Q: What does DFT-PBEsol give for the band of the O-H stretch of OH bonded to Si (2 modes per cell) at the reacting site before the step O-H* + O-Ru(C5H5)* → (O)2Ru* + CpH (earlier: RuCp2 binds at O-H and loses Cp as CpH) on amorphous SiO2 with 4.1 OH per nm² (1.5 nm² cell) (remark: one small patch, and a learned potential made the glass)?
A: The ⟨d⟩ of the stretching bonds is 0.971 Å.

Q: What does r2SCAN+rVV10 give for rock-salt CaO with 2 Mg for Ca in 16 formula units (one quasi-random cell, stress-free, space group Fmmm, pseudocubic axes a ≤ b ≤ c) (remark: this method missed its lab check)?
A: The soft-mode frequency along the a axis is 206 cm⁻¹, the soft-mode frequency along the b axis is 194 cm⁻¹, the c-axis soft-mode frequency is 194 cm⁻¹, the fraction of the a-axis ionic permittivity due to the soft mode is 0.36, the relative weight of the soft mode in the phonon part of the permittivity (E ∥ b) is 0.11 and the c-axis soft-mode contribution normalized to the c-axis ionic dielectric constant is 0.11.

Task: estimate the DFT (r2SCAN) result for a regular Si-O bond near the interface of SiO2 on Si0.5Ge0.5(001) strained to Si (0.6 Å into the Si0.5Ge0.5 from interface 1, total charge 0, reaction: Si-O + NH3 → Si-NH2 + H-O) (remark: one path at one site in one model; the bonds that change differ from those named; more than one step, with one saddle converged; only H's modes are counted; not checked against measurements).
Answer: ZPE correction to E<sub>a</sub>,fwd with ordinary hydrogen (protium) -0.161 eV, ΔZPE of the forward barrier for D -0.114 eV, zero-point energy correction to the reverse barrier for hydrogen -0.123 eV, zero-point energy correction to the reverse barrier for deuterium -0.087 eV, ZPE correction to ΔE<sub>rxn</sub> with ordinary hydrogen (protium) -0.038 eV and ZPE correction to ΔE<sub>rxn</sub> with D in place of H -0.027 eV

Q: What does HISS give for interstitial H near the interface of amorphous Y2O3 on amorphous SiO2 (3.7 Å into the amorphous Y2O3 from interface 1, bonded to 1 O at charge +1, bonded to 3 Y at charge -1) (remark: one site in one model; includes a wider rearrangement of the stack; the H stays a proton, with its electrons on the stack's own atoms; its depth differs with its charge; the same calculation in HSE06 missed its lab check)?
A: The effective electron correlation energy, U_eff, of the defect in charge state 0 is -2.99 eV.

Q: What does harmonic transition-state theory on r2SCAN+rVV10//rev-vdW-DF2 give for the reaction AlH(acac)* → Al(acac)* + H* on Al-terminated Ni2Al3(10-11) (acac: acetylacetonate) (remark: the same calculation in rev-vdW-DF2 missed its lab check on barriers; an earlier saddle may be higher)?
A: The log₁₀ of the forward rate constant k<sub>f</sub> (s⁻¹) at 200 °C is 5.9, the log₁₀ of the forward rate constant k<sub>f</sub> (s⁻¹) at 300 °C is 7.2, the log₁₀ of the forward rate constant k<sub>f</sub> (s⁻¹) at 400 °C is 8.2 and the log10 of the reverse rate constant in s⁻¹ at 300 °C, per site at unit coverages is 10.1.

Task: estimate the hybrid DFT (HSE06) result for a vacancy of B in BN (space group F-43m) (net spin 2 μB at charge +1 and 3 μB at charge 0, in a metastable form at charge +1) (remark: may be a broken-symmetry spin state; such values missed their lab check).
Answer: relaxation energy in charge state +1, from the equilibrium geometry of charge state 0 0.32 eV, S<sub>HR</sub> in charge state +1, from the geometry of charge state 0 2.9, ħω_eff, charge state q = +1, along the +1/0 configuration coordinate 83 meV, relaxation energy in charge state 0, from the equilibrium geometry of charge state +1 0.33 eV, S<sub>HR</sub> in charge state 0, from the geometry of charge state +1 3.0 and ħω_eff, charge state q = 0, along the +1/0 configuration coordinate 86 meV

Q: What does r2SCAN + harmonic transition-state theory give for a near-interfacial In DB backed by one O and two P in the Al<sub>2</sub>O<sub>3</sub>/InP(001) heterostructure (In-terminated substrate) (0.4 Å into the InP from interface 2, the lower cation-terminated (001) face of InP against Al2O3, total charge +1, reaction: In-H + H in a bond of the channel → bare In + H2) (remark: one path at one site in one model; the bonds that change differ from those named; only H's modes are counted; no tunnelling; not checked against measurements)?
A: The factor by which the reverse reaction is faster with hydrogen than with deuterium at 125 °C is 4.3 and the factor by which the reverse reaction is faster with hydrogen than with deuterium at 400 °C is 2.7.

Q: What does RPBE give for interfacial Pt in the Ru(0001)/bcc-Ta(110) coincidence-lattice supercell (1 solute per 0.76 nm², 6:5 surface unit cell match, twist angle 19.5°, Ta strain 0.2% and -1.8%) (remark: the same calculation in r2SCAN missed its lab check; an idealized interface, with no sites tried inside the Ta; the conductor would break within itself first)?
A: The ΔW<sub>sep</sub> per solute atom (Rice-Wang), solute on the Ru fracture surface, negative for embrittlement is -0.23 eV.

Q: What does r2SCAN+rVV10 give for the etch step (*Ge)2(*GeH)Ge(OH) + H2O(g) → (*Ge)(*GeH)Ge(OH)2 + *GeH (H2O breaking the Ge-Ge back bond) on Ge(100)-(2×1) surface with one OH and one H per dimer (all OH on the same side of the dimer row) (at the Ge initially bonded to O at 1.80 Å and to Ge at 2.44, 2.45 and 2.52 Å, breaking its 2.45 Å bond, 1.28 nm² cell)?
A: The Δμ<sub>⊥</sub> per cell (initial surface → TS, outward positive) is 0.17 e Å, the Hirshfeld charge on the reacting O atom at the transition state is -0.21 e, the Hirshfeld charge on the reacting H atom at the transition state is 0.02 e and the dipole change Δμ per cell along the outward surface normal (adsorbed-product state minus starting surface) is -0.03 e Å.

Q: What does RPBE//r2SCAN+rVV10 give for the ligand transfer F* + SiI4 → I* + SiFI3, which hands I to a top Li atom (originally bonded to 5 F) on LiF(100) (A = 1.18 nm² per surface cell) (remark: not checked against measurements)?
A: The E<sub>ads</sub> before reaction (negative = bound) is 0.30 eV, the reaction energy before product desorption, relative to the separated reactants is 1.11 eV and the reaction energy with the surface in its lowest-energy configuration found, separated reactants to separated products is 0.14 eV.

Q: What does r2SCAN ΔSCF on r2SCAN+rVV10 geometries give for a surface Rh atom (bonded to 9 Rh, and to O of the adsorbate; 0.1 Å above the adsorbate-free surface's top heavy atom) beside intact adsorbed SiMe3(OH) on bare Rh(111) slab (surface coverage 1.01 nm⁻²) (remark: its lab check passed, but had no case like this)?
A: The E<sub>B</sub>(Rh 3d5/2) (E<sub>F</sub> = 0, calibrated to one experimental line) is 307.02 eV, the Rh 3d5/2 chemical shift referenced to the substrate's own Rh 3d5/2 line is -0.20 eV, the initial-state Rh 3d5/2 chemical shift referenced to the substrate signal is -0.26 eV and the final-state component of the Rh 3d5/2 CLS (referenced to the substrate line) is 0.06 eV.

Task: estimate the DFT (r2SCAN) result for a periodically ordered alloy containing 1 Os_Ru per 16 Ru lattice sites in Ru (space group P6<sub>3</sub>/mmc) (Ru<sub>15</sub>Os (P-6m2), uncharged cell, stretched in the [0001] direction with all other strains free to relax).
Answer: ε<sub>trans</sub> along [2-1-10] at ε<sub>axial</sub> = +10.4% -1.7 %, ε<sub>trans</sub> along [2-1-10] at ε<sub>axial</sub> = +10.9% -1.8 %, ε<sub>trans</sub> along [2-1-10] at ε<sub>axial</sub> = +12.5% -2.1 % and ε<sub>trans</sub> along [2-1-10] at ε<sub>axial</sub> = +15% -2.6 %

Task: estimate the harmonic transition-state theory on rev-vdW-DF2 result for the reaction Co(cyclo[CCHCHCHCH])(Cp)* → Co(Cp)* + cyclo[CCHCHCHCH]* on Co/Si-terminated CoSi(100) (remark: this method missed its lab check on barriers; an adsorbate's ring lies on the surface, and has nearly left its metal).
Answer: log₁₀ of the forward rate constant k<sub>f</sub> (s⁻¹) at 200 °C 4.2, log₁₀ of the forward rate constant k<sub>f</sub> (s⁻¹) at 300 °C 5.8 and log₁₀ of the forward rate constant k<sub>f</sub> (s⁻¹) at 400 °C 6.9

Q: What does HSE06 ΔSCF on r2SCAN+rVV10 geometries give for a Zr atom (bonded to 4 Cl, and to 2 As and Ga of the surface) of intact adsorbed ZrCl4 on clean (110)-oriented GaAs surface (surface coverage 0.74 nm⁻²) (remark: not checked against measurements; less sure, as electrons probably drifted into a level that the hole pulls down; less sure for a transition metal in a compound)?
A: The ΔBE(Zr 3d5/2) vs. gas-phase ZrCl<sub>4</sub> (reference Zr bonded to 4 Cl) is -2.28 eV.

Task: estimate the BEEF-vdW on rev-vdW-DF2 geometries result for an ordered monolayer of the phosphonic acid C12H27O3P (R-PO(OH)2 → RPO3H* + ½ H2, R = dodecyl) on bare Ta(110) (3.72 molecules per nm², 2 per cell) (remark: this kind of calculation missed its lab check; such changes were mostly too negative).
Answer: ΔΦ -2.30 eV

Q: What does r2SCAN+rVV10 give for the reaction Nb-O + H2 → Nb-H + H-O of one molecule with one Nb-O bond in amorphous Nb2O5 (at one 1.86 Å bond picked as typical, with the attacked Nb bonded to 6 O, and the leaving O to 2 Nb at an angle of 145° to the bond, with the molecule beside it, before it reacts) (remark: a learned potential made the glass)?
A: The Bader charge on Nb at the site of attack is 2.87 e, the Bader charge of the leaving oxygen is -1.12 e, the net Bader charge on the reacting molecule's attacking H is 0.04 e and the Bader charge on the transferred H atom is -0.04 e.

Q: What does DFT (r2SCAN) give for a Ga atom (bonded to 4 O; to 5 O without the defect; 3.45 Å from the defect) at an O vacancy with two H 4.0 and 5.8 Å away (charge +2; as one H on metal and a hydroxyl; the missing O was bonded to 3 Ga; the metals nearest to the vacant site are Ga at 2.1 Å, Ga at 2.2 Å, Ga at 2.6 Å, Ga at 2.8 Å and Ga at 3.0 Å) in amorphous In-Ga oxide (In:Ga = 1:5) (remark: not checked against measurements; a learned potential made the glass; includes a lasting rearrangement of the glass; without the cell's charged background, about 0.2 eV higher per unit of positive charge; with the core hole its sign may differ)?
A: The initial-state ΔBE(Ga 1s) vs. the Ga mean in the defect-free film is 0.04 eV and the Ga 1s binding energy shift in the initial-state approximation, relative to the same atom without the defect is 0.33 eV.

Task: estimate the DFT-PBEsol result for the band of the twist of NH2 bonded to Hf and Si (mixed with the rock of NH2 bonded to Hf and Si; the lower in wavenumber of 2 such; one mode per cell) at the reacting site after the step N-HfCl2(NH2)* + NH3 → N-HfCl(NH2)2* + HCl (earlier: HfCl4 binds at N-H and loses Cl as HCl, then NH3 replaces the grafted group's Cl with NH2, releasing HCl) on β-Si<sub>3</sub>N<sub>4</sub>(0001) with NH<sub>2</sub> and NH coverages of 6.0 and 6.0 nm⁻² (A<sub>cell</sub> = 1.5 nm²) (remark: not checked against measurements; the product may have lower forms).
Answer: IR band intensity per simulation cell (electric field along the surface normal) 0.0 km/mol

Q: What does harmonic transition-state theory on optB88-vdW//rev-vdW-DF2 give for the surface reaction CH<sub>3</sub>OH* → CH<sub>3</sub>O* + H* over Ir(211) in the presence of 1.6 adsorbed acac groups per nm² (1.82 nm² cell, acac: acetylacetonate) (remark: the same calculation in rev-vdW-DF2 missed its lab check on clean surfaces' barriers; the layer has a lower arrangement that the search missed; the barrier may be too high, as the path starts above the reactants' lowest state; the search may have missed a lower arrangement of the layer; any barrier to entering the layer is left out)?
A: The log10 of the reactive sticking coefficient at 300 °C, neglecting site blocking by the layer is -0.8.

Q: What does HSE06 ΔSCF on r2SCAN geometries give for In-site Be adjacent to In-site Si in zinc-blende InP (charge 0, atom: P with 1 Si at 2.31 Å, 1 Be at 2.37 Å and 2 In at 2.62 Å, 2.3 Å from the defect) (remark: such values missed their lab check, which had only other elements; one k-point can split like atoms by about 0.3 eV)?
A: The P 2p binding energy shift with respect to the pristine bulk is 0.34 eV.

Q: What does LAK on r2SCAN geometries give for an O atom (bonded to 3 In and 1 Ga; 2.69 Å from the defect) at an O vacancy with one H 2.1 Å away (charge -1; as H on metal; the missing O was bonded to 3 In; the metals nearest to the vacant site are In at 1.8 Å, In at 2.1 Å, In at 2.5 Å, In at 3.7 Å and In at 3.7 Å) in amorphous InGaZnO_x (In/Ga/Zn molar ratio 3/1/2) (remark: such values missed their lab check; a learned potential made the glass; the structure isn't a minimum in HSE06; it may ionize in a larger cell; metals trap two of the electrons, and in HSE06 such forms are almost never as stable as charge +1)?
A: The ¹⁷O quadrupole coupling constant (C_Q) is 2.57 MHz.

Q: What does transition-state theory on HSE06-D3(BJ)//r2SCAN+rVV10 give for the reaction Si(SiH3)4(g) → Si(SiH3)3* + SiH3* (dissociative adsorption) at two bonded surface atoms (bare Si and bare Si) on Si(110) slab with the remaining surface sites capped by H atoms (lateral cell size 1.25 nm²) (remark: r2SCAN+rVV10 missed its lab check on barriers)?
A: The log10 of the first-order rate constant in s⁻¹ for barrier crossing from the adsorbed state at 400 °C is 8.2, the log10 of the first-order rate constant in s⁻¹ for barrier crossing from the adsorbed state at 600 °C is 9.2, the log10 of the first-order rate constant in s⁻¹ for barrier crossing from the adsorbed state at 800 °C is 9.8 and the log10 of the first-order rate constant in s⁻¹ for barrier crossing from the adsorbed state at 1000 °C is 10.3.

Task: estimate the r2SCAN-D4/SMD//B3LYP-D4 result for the Si-H bond of Si(SiH<sub>3</sub>)(OH)<sub>2</sub>-H, a cluster model of Si, cleaved in water by HF<sub>2</sub>⁻ with NH<sub>4</sub>⁺ (associative route in 1 M pre-associated etchant with 3 extra explicit solvent waters) (remark: this method missed its lab check).
Answer: Gibbs free energy of association of the separated reactants into the reactant complex at 25 °C 7.0 kJ mol⁻¹, first transition-state free energy referenced to the reactants at infinite separation (silicon–fluorine bond formation, 25 °C) 45.8 kJ mol⁻¹, relative Gibbs energy of the intermediate adduct (25 °C, separated reactants taken as zero) 26.8 kJ mol⁻¹, Gibbs free energy of TS2 (Si–H cleavage and 2 H transfers) relative to the separated reactants at 25 °C 38.1 kJ mol⁻¹ and ΔG of the product complex vs. separated reactants (25 °C) -95.8 kJ mol⁻¹

Task: estimate the transition-state theory with Eckart tunneling on ωB97M-V//ωB97X-D3(BJ) result for the gas-phase proton-transfer reaction Al(C<sub>2</sub>H<sub>5</sub>)<sub>3</sub> + CH<sub>3</sub>CH<sub>2</sub>OH → Al(CH<sub>3</sub>CH<sub>2</sub>O)(C<sub>2</sub>H<sub>5</sub>)<sub>2</sub> + C<sub>2</sub>H<sub>6</sub> (remark: this method missed its lab check on rates; overstated, as the saddle lies below the reactants).
Answer: log10 of the per-collision reaction probability at 100 °C in the high-pressure limit -2.7, log10 of the per-collision reaction probability at 200 °C in the high-pressure limit -3.4, log10 of the per-collision reaction probability at 300 °C in the high-pressure limit -3.8 and log10 of the per-collision reaction probability at 400 °C in the high-pressure limit -4.1

Q: What does PBEsol on HSE06 geometries give for Hf-site Ti adjacent to an interstitial H atom in ZrHfO<sub>4</sub> (space group Pc) (polar orthorhombic polymorph, (001) planes occupied alternately by hafnium and zirconium, defect with net charge 0, electron spin 1/2 and symmetry close to C1)?
A: The net spin magnetization summed over all H sites is 0.01 electrons, the net spin magnetization summed over all Hf sites is 0.01 electrons, the net spin magnetization summed over all O sites is 0.10 electrons, the net spin magnetization summed over all Ti sites is 0.83 electrons and the net spin magnetization summed over all Zr sites is 0.05 electrons.

Task: estimate the rev-vdW-DF2 on r2SCAN+rVV10 geometries result for the reaction La-O + H2S → La-SH + H-O of one molecule with one La-O bond in amorphous La<sub>2</sub>Si<sub>2</sub>O<sub>7</sub> network (lowest value found among bonds of this type) (remark: barely checked against measurements; a learned potential made the glass; probably about 0.2 eV too low, to judge by coupled cluster on molecules; the search is unsure in glasses with a metal; the molecule may have easier ways to react; the attacked bond doesn't fully break).
Answer: TS energy (relative to the isolated molecule and bare glass) -0.36 eV

Q: What does ωB97M-V/C-PCM//B3LYP-D4 give for the aqueous cleavage of the Si-N bond of Si(OSi(OH)3)(OH)2-NHSiH3 (a cluster model of nitride with silica on it) by H3PO4 with H3O⁺ (associative route in 1 M pre-associated etchant with 3 extra explicit solvent waters) (remark: this method missed its lab check; ωB97M-V's Si-N barriers are far below those from measured etch rates)?
A: The Gibbs free energy barrier at 25 °C (largest rise from the reactants or any preceding minimum) is 30.1 kJ mol⁻¹ and the log10 of the Eyring rate constant per bond (s⁻¹) at 25 °C and 1 M preassociated etchant is 7.5.

Q: What does transition-state theory on r2SCAN+rVV10 with PBEsol's prefactor give for a single Hf adatom at a B step (with a triangular microfacet) of Pd(111) (remark: this method missed its lab check on barriers; the adatom is metastable, as it's lower once it enters or rearranges the surface; the slab's magnetism may be an artefact; the prefactor is assumed, and may be tenfold off)?
A: The interlayer mass-transport rate per path, exchange mechanism, downward, at 25 °C is 3.8e+10 s⁻¹ and the interlayer mass-transport rate per path, exchange mechanism, downward, at 100 °C is 8.6e+10 s⁻¹.

Q: What does LAK on r2SCAN geometries give for rutile GeO<sub>2</sub> (P42/mnm) with W/(W+Ge) = 2.08% (7.5×10²⁰ cm⁻³) (periodic neutral dopants, r2SCAN lattice of the undoped material, dopant site symmetry mmm, SOC not included) (remark: not checked against measurements; another form is close in energy, and other methods may prefer it)?
A: The first moment of the majority-spin W d-derived conduction-band level, measured from the VBM is 3.90 eV, the onset of the majority-spin W d-derived states in the conduction band above the VBM is 3.89 eV, the upper edge of the majority-spin W d band in the conduction band, above the VBM is 3.90 eV, the occupancy of the W d level in the conduction band, majority spin is 0.0 % and the percentage of the majority-spin W d level in the conduction band residing on W is 78 %.

Q: What does PBE0-D3(BJ) on r2SCAN+rVV10 geometries give for one NO molecule in amorphous As<sub>2</sub>Se<sub>3</sub> network (bottleneck of one cell, d(center–nearest atom) = 1.89 Å in the unperturbed host, guest–host d<sub>min</sub> = 2.17 Å for N···As) (remark: not checked against measurements; a learned potential made the glass; the search can miss sites where the gas takes an electron or reacts; what the saddle joins is unconfirmed; the gas is partly an ion, which semilocal DFT favours)?
A: The bottleneck energy of the easiest permeation path through the glass, relative to the permeant in vacuum is 0.72 eV and the energy barrier for diffusion along the easiest path through the glass (highest point minus lowest-energy site) is 0.94 eV.

Q: What does binary-encounter-Bethe (BEB) theory on Hartree-Fock orbitals with an ωB97M-V threshold give for gaseous N2 (name: nitrogen) (remark: not checked against measurements; its ionization threshold is unsure)?
A: The k<sub>iz</sub> (Maxwellian, T<sub>e</sub> = 2 eV) is 4.9e-18 m³/s and the k<sub>iz</sub> (Maxwellian, T<sub>e</sub> = 3 eV) is 1e-16 m³/s.

Q: What does DD-RSH-CAM give for As-site I in zinc-blende BAs?
A: The (+2/+1) double donor level above the valence band is 0.95 eV, the (+2/+1) double donor level below the conduction band is 0.85 eV, the (+1/0) donor level above the valence band is 1.42 eV and the (+1/0) donor level below the conduction band is 0.37 eV.